Computed values

Formula, Space group, Theory, Calculated E_gap [eV]
trigonal BaGaSnH, P-3m1, r²SCAN, 0.4